First-principles data

| Compound | Symmetry | Case | Functional | Remark | Result |
|---|---|---|---|---|---|
| a-InGaZnO4 (6.9 OH/nm²) | - | band of the Si-H stretch of SiH2 bonded to N and O (the higher in wavenumber of 2 such; one mode per cell) at the reacting site before the step O-SiH2(NEt2)* + H2O → O-SiH2(OH)* + HNEt2 (earlier: SiH2(NEt2)2 binds at O-H and loses NEt2 as HNEt2), computational cell 1.2 nm² in area | GGA-PBEsol | not checked against measurements; one small patch, and a learned potential made the glass; rough, from few k-points | infrared intensity (per cell, summed over both in-plane directions) 120 km/mol |
| antimony cluster (n = 3) on a bare RuO2(110) substrate | - | non-reacted adsorption configuration | r²SCAN+rVV10 | this method missed its lab check; the slab's magnetism may be an artefact | energy of the heaped or upright form less the flat-lying form 1.25 eV |
| bare wurtzite ZnO(10-10) | - | ordered monolayer of the phosphonic acid C11H25O4P (R-PO(OH)2 → RPO3H* + H*, R = 11-hydroxyundecyl, H* on a surface anion), 2.39 molecules per nm², 2 per cell | r²SCAN+rVV10 on rev-vdW-DF2 geometries | this kind of calculation missed its lab check; such changes were mostly too negative; protons moved, so the layer isn't quite the equation's product | change in work function on coating (the step in the vacuum level, with no band bending) 0.35 eV |
| gas-phase protolysis Pt(MeCp)(CH3)Cl2 + HCl → Pt(MeCp)Cl3 + CH4 | - | - | ωB97M-V//ωB97X-D3(BJ) | this method missed its lab check on transition metals' reaction enthalpies | reaction enthalpy at 298 K -17.4 kJ/mol; Gibbs energy of reaction at 100 °C and 1 bar -14.5 kJ/mol; Gibbs energy of reaction at 200 °C and 1 bar -13.5 kJ/mol; Gibbs energy of reaction at 300 °C and 1 bar -12.3 kJ/mol; Gibbs energy of reaction at 400 °C and 1 bar -10.9 kJ/mol |
| Si2N2O | Cmc21 | nickel-on-silicon substitution, charge 0, spin 2, about C1 symmetry, nucleus: O with 2 Si at 1.61 to 1.63 Å, 3.77 Å from the atom with the most spin | PBEsol on HSE06 geometries | - | isotropic ¹⁷O hyperfine coupling a -2.23 MHz; axial ¹⁷O hyperfine coupling b (A∥ = a + 2b) -0.92 MHz; quadrupole coupling eQVzz/h of ¹⁷O -4.82 MHz; net spin on the atom (in its Voronoi cell) 0.022 electrons |
| near-interface In_As in the HfO2/In-terminated InAs(001) system | - | 1.1 Å into the InAs from interface 2, the lower cation-terminated (001) face of InAs against HfO2, at a site bonded to 4 In | TASK | one site in one model; one charge is only metastable; the same calculation in HSE06 missed its lab check | transition level above valence band of InAs (-1/-2) 0.72 eV |
| the reaction Ir(acac)(CO)2* → Ir(CO)2* + acac* on Ir(111) precovered with 3.7 NH per nm² | - | 1.61 nm² cell, acac: acetylacetonate | r²SCAN+rVV10//rev-vdW-DF2 | the same calculation in rev-vdW-DF2 missed its lab check on clean surfaces' barriers; the layer has a lower arrangement that the search missed; the barrier may be far too high, as the path may not begin at the reactant's lowest pose; the layer rearranges into a higher form than its reference, and a lower one may exist; the search may have missed a lower arrangement of the layer; DFT didn't follow the whole path | activation barrier from the adsorbed reactant 1.49 eV; energy of the transition state relative to the gas-phase reactant -1.70 eV; energy of the transition state less that on the clean surface, both relative to the gas 0.70 eV |
| the reaction Ru(C2H5)Cp(CO)2* → RuCp(CO)2* + C2H5* on Ru(10-15) precovered with 11.8 H per nm² | - | 1.69 nm² cell | rev-vdW-DF2 | - | Ru-C distance in the transition state (breaking bond) 2.69 Å; magnitude of the transition state's imaginary frequency (rigid slab) 277 cm-1; net Bader charge on the adsorbate in the transition state -0.57 e; zero-point correction to the forward barrier -0.04 eV |
| amorphous In-Ga-Zn-O (In:Ga:Zn = 4:2:3) | - | In atom (bonded to 6 O; 3.81 Å from the defect) at interstitial H (charge -1; as H on metal; nearest metals Zn at 1.6 Å, In at 2.0 Å, Zn at 2.7 Å, Zn at 2.8 Å and Zn at 3.1 Å) | HSE06 on r²SCAN geometries | such values missed their lab check, which had only other elements; a learned potential made the glass; usually not the lowest form at this charge; includes a lasting rearrangement of the glass | quadrupole coupling C_Q of ¹¹⁵In 123 MHz |
| Ni2Al3 | P-3m1 | interstitial I, most stable site, I takes a site of Al and pushes that atom out, I next to 6 Ni and 6 Al, host Al displaced off the lattice sites, I taken from I2 gas | r²SCAN | not checked against measurements; the lowest interstitial has a host atom off its site, which may take a high barrier to reach; in the undisturbed crystal it would dissolve less, bind to vacancies much more strongly and perhaps move faster | solution energy (without zero-point energy) 4.44 eV; solution energy (with zero-point energy) 4.46 eV |
| single Si atom on freestanding graphene with a pore formed by removing one C₆ ring and replacing the 6 edge atoms with N | - | - | rev-vdW-DF2 on r²SCAN+rVV10 geometries | barely checked against measurements | energy relative to an adatom on the pristine sheet (at its deepest site) -4.52 eV |
| reaction Rh(cod)(Cp)* + O* → Rh(cod)* + cyclo[CH(O)CHCHCHCH]* on Rh(100) | - | cod: 1,5-cyclooctadiene | RPBE//rev-vdW-DF2 | this method puts whole depositions too far uphill | reaction energy (each species adsorbed separately) -1.13 eV |
| lone H ad-atom on Pd(111) | - | - | GGA-PBEsol | - | distance to the nearest Pd atom (at its lowest site) 1.80 Å; height above the clean surface's outermost atom (at its lowest site) 0.83 Å; Bader charge (at its lowest site) -0.07 e; magnitude of its Hirshfeld spin moment (at its lowest site) 0.00 μB; energy in the hcp hollow less that in the fcc hollow 0.054 eV |
| cubic BN | - | boron-on-nitrogen antisite, charge 0, spin 1, about Cs symmetry, nucleus: N with 4 B at 1.54 to 1.58 Å, 2.57 Å from the atom with the most spin, mean of 2 alike | HSE | the ground state is unsure | isotropic ¹⁴N hyperfine coupling a 4.33 MHz; axial ¹⁴N hyperfine coupling b (A∥ = a + 2b) 1.50 MHz; quadrupole coupling eQVzz/h of ¹⁴N -0.26 MHz; field-gradient asymmetry η 0.39; net spin on the atom (in its Voronoi cell) 0.049 electrons; net s spin on the atom (in its PAW sphere) 0.003 electrons |
| amorphous In-Zn oxide (In:Zn = 1:3) | - | nearest metal to an H on metal at an O vacancy holding two H (charge +2) | r²SCAN | such values missed their lab check; a learned potential made the glass | size of the quadrupole coupling C_Q of ⁶⁷Zn (mean over 5 sites where that is Zn) 15.8 MHz; size of the quadrupole coupling C_Q of ⁶⁷Zn (lowest of 5 sites where that is Zn) 10.8 MHz; size of the quadrupole coupling C_Q of ⁶⁷Zn (highest of 5 sites where that is Zn) 24.4 MHz; scatter (1σ) of the size of the quadrupole coupling C_Q of ⁶⁷Zn (over 5 sites where that is Zn) 5.3 MHz |
| monoclinic HfO2 | - | lithium interstitial defect complexed with a barium-on-hafnium substitution, charge 0, spin 1/2, about C1 symmetry, nucleus: Hf with 7 O at 1.96 to 2.30 Å, 2.3 Å from the atom with the most spin | PBEsol on HSE06 geometries | this charge is never the stable one; the isotropic part lacks core polarization | isotropic ¹⁷⁷Hf hyperfine coupling a -12.7 MHz; axial ¹⁷⁷Hf hyperfine coupling b (A∥ = a + 2b) -0.46 MHz |
| neutral Si–O bond hydrolysis in Si(OSiH3)2F–OSiH3 (SiO2 cluster model) in water | - | neat H₂O, associative path, 3 added explicit H₂O | ωB97M-V/C-PCM//B3LYP-D4 | this method missed its lab check | Gibbs energy of the fourth intermediate relative to the separated reactants (adduct, 25 °C) 55.5 kJ/mol |
| Ni3Si (nickel silicide) | Pm-3m | Re_i migration | r²SCAN | not checked against measurements | migration barrier (within the (001) plane) 1.33 eV; migration barrier (in all three dimensions) 1.44 eV; solution energy at the highest saddle (against bulk Re) 6.45 eV |
| amorphous In-Ga-Zn-O (In:Ga:Zn = 10:1:1) | - | In atom (bonded to 4 O and 1 H; to 5 O without the defect; 2.02 Å from the defect) at an O vacancy holding one H (charge +1; as H on metal; the missing O was bonded to 4 In; nearest metals In at 2.1 Å, In at 2.1 Å, In at 2.5 Å, In at 2.9 Å and Zn at 3.7 Å) | r²SCAN | not checked against measurements; a learned potential made the glass; without the cell's charged background, about 0.2 eV higher per unit of positive charge; with the core hole its sign may differ | initial-state In 1s binding-energy shift (relative to its element's mean in the defect-free film) 0.52 eV; initial-state In 1s binding-energy shift (relative to the same atom without the defect) 0.52 eV |
| wet-etch step in which aqueous F⁻ breaks the Ge-O bond of the GeO2 cluster model Ge(OGeH3)2(OH)-OGeH3 | - | associative pathway, 3 additional explicit waters, etchant concentration 1 mol/L | ωB97M-V/C-PCM//B3LYP-D4 | this method missed its lab check | Gibbs energy barrier at 25 °C (largest rise from the reactants or any minimum reached first) 62.9 kJ/mol; log10 of the Eyring rate per bond in s⁻¹ (25 °C, 1 mol/L of etchant) 1.8 |
| amorphous ternary oxide containing gallium and zinc in a mole ratio of 2 to 1 | - | O atom (bonded to 3 Ga and 1 Zn; 2.62 Å from the defect) (the lower in coupling of 2 such) at an O vacancy holding two H (charge 0; as two H on metals; the missing O was bonded to 2 Ga and 1 Zn; nearest metals Ga at 1.7 Å, Ga at 1.9 Å, Zn at 2.0 Å, Zn at 3.0 Å and Ga at 3.1 Å) | LAK on r²SCAN geometries | such values missed their lab check; a learned potential made the glass | quadrupole coupling C_Q of ¹⁷O -3.06 MHz |
| gas-phase dissociative ionization e⁻ + PtCl2(tmeda) → PtCl(tmeda) + Cl⁺ + 2 e⁻ | - | tmeda: tetramethylethylenediamine | r²SCAN-D4//ωB97X-D3(BJ) | not checked against measurements | thermochemical threshold energy at 0 K 17.11 eV |
| 2H-MoS2 | - | carbon-on-sulfur substitution complexed with a carbon-on-sulfur substitution, 2H polytype, at the measured lattice, charge 0, D3h symmetry, local vibrational mode: the 2nd highest of 5, shared by the defect's C and C, 2-fold degenerate | RPBE | - | harmonic wavenumber 686 cm-1 |
| Si–Si bond oxidation in SiF3-SiH3 (Si cluster model) by aqueous HO2⁻ | - | microsolvated by 3 additional H2O, c(etchant) = 1 mol/L, oxidation in multiple steps | ωB97M-V/C-PCM//B3LYP-D4 | this method missed its lab check | Gibbs energy of the first transition state relative to the separated reactants (Si-O forms and 2 H transfers, 25 °C) 32.2 kJ/mol; Gibbs energy of the first intermediate relative to the separated reactants (adduct, 25 °C) -70.5 kJ/mol; Gibbs energy of the second transition state relative to the separated reactants (Si-O forms and 3 H transfers, 25 °C) -0.2 kJ/mol; Gibbs energy of the second intermediate relative to the separated reactants (adduct, 25 °C) -42.9 kJ/mol; Gibbs energy of the third intermediate relative to the separated reactants (adduct, 25 °C) -62.6 kJ/mol |
| surface reaction SiCl4* → SiCl3* + Cl* over PtSi(011), Si-terminated, axes b < a < c, with a preadsorbed Pt density of 17.7 per nm² | - | slab area 1.58 × 10⁻¹⁴ cm² per cell | rev-vdW-DF2 | the saddle is mainly another motion than the bond's breaking | Si-Cl distance in the transition state (breaking bond) 2.10 Å; magnitude of the transition state's imaginary frequency (rigid slab) 75 cm-1; net Bader charge on the adsorbate in the transition state 0.07 e; zero-point correction to the forward barrier -0.01 eV |
| a parallel bilayer of CdI2-type ZnBr2 in AbC BcA stacking | - | sites lettered from the bottom, anions in capitals | r²SCAN+rVV10 | - | interlayer spacing between the facing atomic planes 3.304 Å; interlayer breathing mode of rigid layers 28.1 cm-1 |
| a Ga vacancy with added H near the interface of Al2O3 on GaN(0001) | - | 3.4 Å into the GaN from interface 1, the Ga face, (0001), of GaN against Al2O3 | HISS | one site in one model; the defect moves or rebonds away from this site; includes a wider rearrangement of the stack; not checked against measurements | passivation reaction energy (negative if exothermic) exchanging atoms with H2 molecules (Fermi level at mid-gap of GaN) -2.16 eV |
| Ni substituting for Cu at the (112)[1-10] symmetric tilt grain boundary in θ-CuAl2 | - | segregant areal density 1.21 nm^-2 | PBEsol + Landauer transport | the same calculation in r2SCAN missed its lab check on pure metals' clean boundaries; may include another fault beside the boundary; a lower structure may exist; may not be converged | specific resistance added to the clean boundary's 0.014 fΩ m²; specific resistance 0.530 fΩ m²; mean electron reflection probability 35.3 %; Landauer conductance per area 0.6654 ×10¹⁵ S/m² |
| O_i defect in amorphous In-Ga-Zn oxide, cation ratio In:Ga:Zn = 3:1:1 | - | where, in charge state 0, a peroxide bond joins an O lying 1.99 Å from Zn and 2.18 Å from In to an O lying 2.15, 2.24 and 2.64 Å from three In atoms | DD-PBE0 | a learned potential made the glass; not checked against measurements, and a related check on crystals missed; a single hole may be bound too weakly; one site in one model | transition level below conduction band (0/-1) 0.28 eV; transition level above valence band (0/-1) 2.69 eV |
| amorphous SiO2 with 4.1 Si-CH3 per nm² | - | one impact of a neutral 15 eV Ar atom, incident along the normal, aimed at a point 0.1 Å from the middle of the widest gap between the top atoms, on a line that passes 1.83 Å from O 1.7 Å below the top and 1.53 Å from O 2.5 Å below the top, slab at 0 K, depths below the host's highest atom, negative above it | r²SCAN molecular dynamics | one trajectory, not a mean; a learned potential made the glass | depth of the projectile (at 1.3 fs) -1.81 Å; depth of the projectile (at 8.8 fs) -1.18 Å; depth of the projectile (at 16.3 fs) -0.54 Å; depth of the projectile (at 23.8 fs) 0.08 Å; depth of the projectile (at 32.8 fs) 0.79 Å; depth of the projectile (at 41.8 fs) 1.42 Å |
| short-circuited Cr(001)/PbZr0.5Ti0.5O3(001)/Cr(001) capacitor with a tetragonal P4mm film | - | 17 cation planes thick, ending in PbO, ordered alloy, bcc Cr strained to fit the film, abrupt single-domain model | PBEsol on r²SCAN+rVV10 geometries | the same calculation in r2SCAN+rVV10 missed its lab check; sensitive to spin; a band edge is near the Fermi level in r2SCAN+rVV10, so carriers may spill into the film; electrons in the film probably pin an interface's barrier; includes any change in the interface's bonding | change in the electron barrier on polarization switching (pointing away from the electrode minus toward it) -0.09 eV |
| a-LaAlO3 | - | reaction La-O + H2 → La-H + H-O of one molecule with one La-O bond, one 2.4 Å bond, chosen for its low-lying saddle point, between the attacked La (bonded to 7 O) and the leaving O (bonded to 1 Al and 2 La, at 102° and 125° to the bond) | transition-state theory on r²SCAN+rVV10 | not checked against measurements; a learned potential made the glass; the search is unsure in glasses with a metal; rough, as the saddle's unstable mode wasn't resolved; no tunnelling or back reaction | log10 of the rate constant in s⁻¹ (once the molecule is beside the bond, 400 °C) 12.0; log10 of the rate per bond in s⁻¹ (in equilibrium with the gas at 1 bar, 400 °C) 2.9; log10 of the rate constant in s⁻¹ (once the molecule is beside the bond, 900 °C) 12.2; log10 of the rate per bond in s⁻¹ (in equilibrium with the gas at 1 bar, 900 °C) 4.4 |